rVV10 run on monoclinic InAlTe3 (space group P2_1/m) finished: calculated Eg^dir = 0.422 eV
r²SCAN run on monoclinic Mg2Cd2Zn2Te5S (space group C2) (remark: without LO-TO splitting) finished: highest phonon wavenumber at q = 0 (without LO–TO splitting) = 310 1/cm
HSE run on tetragonal Cd2Hg2ZnS5 (space group I-4m2) finished: lattice constant a = 4.093 Å, lattice constant c = 29.21 Å, density ρ = 5.781 g/cm3, mean nearest-neighbour distance = 2.497 Å, minimum first-shell distance around S = 2.388 Å, longest S–neighbour distance in the first coordination sphere = 2.556 Å
MN15-L run on orthorhombic IrPt2Cu (space group Pmmm) finished: mean density of states in a window of roughly ±0.2 eV centred on EF = 0.961 states/eV per atom, mean Fermi velocity ⟨vF⟩ = 3.137 10⁵ m/s
r²SCAN run on Zr6PtCu (space group Pm-3) finished: mean density of states in a window of roughly ±0.2 eV centred on EF = 1.156 states/eV per atom
r²SCAN run on LaBiCu2O2Te2 (space group P4mm) finished: calculated band gap Eg = 0.24 eV
r²SCAN run on BaPdGa3 (space group I4mm) finished: phonon-limited basal-plane resistivity at room temperature = 20.36 μΩ-cm, phonon resistivity ρph parallel to c at room temperature = 33.35 μΩ-cm, electron-phonon coupling strength λ = 0.551, mean free path of electrons at room temperature = 6.517 nm
r²SCAN run on trigonal Ga2Al2N3P (space group P3m1) finished: formation enthalpy = -0.85 eV/atom
r2SCAN+D3(BJ)-ATM run on orthorhombic TeSeO4 (space group C222_1) finished: one-third of the trace of the high-frequency dielectric tensor = 4.931, zero-frequency electronic refractive index (directional average) = 2.221
HSE06+D3(BJ) run on triclinic InHSe (space group P-1) finished: lowest q = 0 optical phonon frequency ν_opt (minus sign if imaginary) = 40.06 1/cm
r²SCAN run on tetragonal K2MgGeS4 (space group I-42m) finished: formation enthalpy = -1.25 eV/atom
rVV10 run on rhombohedral TiZrSnSe6 (space group R3), cell parameters taken from HfZrSnSe6 (remark: without LO-TO splitting) finished: highest phonon wavenumber at q = 0 (without LO–TO splitting) = 234 1/cm
PBEsol+SOC run on tetragonal Mg2IrPtCu4 (space group I4/mmm) finished: mean density of states in a window of roughly ±0.2 eV centred on EF = 0.339 states/eV per atom
r²SCAN run on NiAs-type MgS (space group P63/mmc) finished: total (electronic + ionic) dielectric constant = 13.1 [lab value: MgS (rock salt, Fm-3m): static permittivity 11]
GAM run on monoclinic Sc2In2AlN5 (space group C2/m) (remark: doubtful) finished: harmonic average of the effective mass of holes over crystal directions = 0.668 m0
LDA run on orthorhombic InBPSb (space group Pmm2) finished: volume = 20.2 Å3/atom
r²SCAN run on tetragonal ZrCuAg2 (space group I4/mmm) finished: volume = 17.1 Å3/atom
r²SCAN run on monoclinic VNi5 (space group C2/m), uniaxial [001] strain of +0.5% finished: volume = 10.7 Å3/atom
LDA run on tetragonal Mn2FePb (space group P4/mmm) (remark: doubtful: it relaxed to a cell whose proportions differ from the given one's by over 8%) finished: net magnetization = 1.47 μB per atom
GGA-PBEsol run on orthorhombic Ta3MoSiP3 (space group Amm2) finished: Debye temperature (elastic) = 452.6 K
r2SCAN+D3(BJ)-ATM run on tetragonal Zn5S4Te (space group I-4) finished: harmonic average of the effective mass of holes over crystal directions = 0.382 m0
rigid-ion Morse (force field) run on Ba4Sr2ZrO8 (space group I4/mmm) finished: Voigt–Reuss–Hill shear modulus = 32.40 GPa, modulus of elasticity (Hill average) = 82.36 GPa, highest Γ-point phonon frequency of the simulation cell = 657.1 1/cm, mixing enthalpy with respect to Fm-3m Sr6ZrO8 and Fm-3m Ba6ZrO8 = 24.49 meV/atom, polycrystalline Poisson's ratio ν (Hill average) = 0.271, longitudinal sound velocity vl (polycrystalline) = 4.451 km s⁻¹
BLYP run on tetragonal ScAl5N6 (space group P-4m2) (remark: doubtful: it includes the strain energy of another functional's geometry) finished: formation enthalpy = -1.51 eV/atom
r²SCAN run on monoclinic BaSrLa2Au4Sn4 (space group C2/m) finished: B0 = 56 GPa